- CaMg$_6$VO$_8$ (calcium magnesium vanadium oxide) (P4/mmm), neutral $\mathrm{v_{Mg}}$ (site 1 of 3), 32-atom host supercell: r2SCAN meta-GGA (remark: doubtful: the run may have ended in a false, metastable or unconverged electronic or spin state) theoretical largest gap near E$_F$ 1.184 eV, theoretical occupied-unoccupied gap 0.000 eV
- In$_7$GaSe$_6$S$_2$ (P1), neutral $\mathrm{Ga_{i}}$, relative to the pure elements, supercell of 32 atoms: r2SCAN+rVV10 (remark: doubtful) ΔE$_f$ 1.68 eV
- Ca$_4$Mg intermetallic (I4/m), (001) slab, 10.0 Å thick layer: r2SCAN+rVV10 surface energy 0.64 J/m2
- SrLaRh$_5$As$_2$ (strontium lanthanum rhodium arsenide) (P4/mmm), $\mathrm{Zr_{La}}$, 1-in-4 replacement: DFT (PBEsol) ΔE$_{sub}$ -1.15 eV
- K4NaAt5 (R-3m): HSE06 hybrid DFT theoretical energy gap 3.69 eV
- Ag10FeCu5 (P4mm), middle pair: DFT (PBEsol) density of electronic states g(E) within roughly 0.4 eV on either side of the Fermi level 0.453 states/eV per atom, DOS spin polarization near E$_F$ -37.40 %, total spin magnetic moment of the cell 5.361 Bohr magnetons, maximum site-projected spin moment 2.816 Bohr magnetons
- Hf10Ga6C (P-31m): HSE06 hybrid DFT density of electronic states g(E) within roughly 0.4 eV on either side of the Fermi level 0.496 states/eV per atom
- Fe$_3$As (iron arsenide) (P6$_3$/mmc), (0001) slab, 8.4 Å thick layer: r2SCAN meta-GGA surface energy 1.37 J/m2
- Ti$_3$CrRu$_4$ intermetallic (P4/mmm), neutral $\mathrm{V_{Cr}}$, 32-atom host supercell: DFT (PBEsol) (remark: doubtful) total spin magnetic moment of the cell 1.715 Bohr magnetons
- NaBa$_3$RuO$_6$ (sodium barium ruthenium oxide) (R$\bar{3}$c), $\mathrm{Co_{Ru}}$, 1-in-4 replacement: DFT-LDA (remark: not the ground state; doubtful: it includes the strain energy of another functional's geometry) ΔE$_{sub}$ 1.46 eV
- Sc$_2$Pt$_4$AlGe (scandium platinum aluminum germanide) (Amm2): MACE-MPA-0 (machine-learned potential) G$_H$ 59.11 GPa, VRH Young's modulus 157.2 GPa, Hill-averaged Poisson ratio 0.329, polycrystalline longitudinal sound velocity 4.406 km/s, shear sound speed (polycrystalline) 2.223 km/s, Debye temperature from elastic constants 289.6 K
- KLaFe$_2$O$_6$ (potassium lanthanum iron oxide) (P4/mmm), neutral $\mathrm{V_{O}}$ (site 2 of 3), 40-atom host supercell: DFT (PBEsol) density of electronic states g(E) within roughly 0.4 eV on either side of the Fermi level 0.350 states/eV per atom, DOS spin polarization near E$_F$ -39.97 %, total spin magnetic moment of the cell 25.06 Bohr magnetons, maximum site-projected spin moment 2.522 Bohr magnetons